yttrium nickel aluminum silicide (Y2NiAlSi) (Imm2, orthorhombic) by r2SCAN meta-GGA => magnetic moment per atom 0.1 μB/atom
KSrCrBr6 (P-31c) by r2SCAN+U+rVV10 => magnetic moment per atom 0.3 μB/atom
intermetallic NiRu2Ir2 (C2/c, monoclinic) by r2SCAN meta-GGA => magnetic moment per atom 0.2 μB/atom
Ra2UAmO6 (C2/m) by r2SCAN+U => magnetic moment per atom 0.0 μB/atom
copper titanium tantalum oxide (Cu3Ti2Ta2O12) (C2/m, monoclinic) by r2SCAN meta-GGA => magnetic moment per atom 0.0 μB/atom
BaCr2P4O14 (P-1, triclinic) by r2SCAN+U => magnetic moment per atom 0.0 μB/atom
intermetallic Co2NiRh (I4/mmm, tetragonal) by r2SCAN meta-GGA => magnetic moment per atom 1.4 μB/atom
CsFeF4 (Pmma) by r2SCAN+U => magnetic moment per atom 0.0 μB/atom
intermetallic ZrHg (P4/mmm, tetragonal) by r2SCAN meta-GGA => magnetic moment per atom 0.0 μB/atom
cesium cadmium iron fluoride (Cs2CdFe3F12) (C2/m, monoclinic) by r2SCAN+U => magnetic moment per atom 0.2 μB/atom
CsLi2OsBr8 (P-1) by r2SCAN+rVV10 => magnetic moment per atom 0.0 μB/atom
gadolinium tungsten oxide (Gd2W2O9) (P-1, triclinic) by r2SCAN meta-GGA => magnetic moment per atom 0.0 μB/atom